When a gallium dangling bond back-bonded to three nitrogen atoms near the interface of SiO2 on polar Al0.25Ga0.75N faces (0.6 Å into the Al0.25Ga0.75N from interface 1, the metal face, (0001), of Al0.25Ga0.75N against SiO2, total charge 0, reaction: among the atoms of Ga-H + HF, a step that breaks Ga-H and F-H and forms Al-F and H-H) is calculated with RPBE (remark: one path at one site in one model; an end point may not be fully relaxed; not checked against measurements), the energy of the final configuration relative to an isolated uncharged passivated centre and one HF molecule in vacuum is -0.62 eV.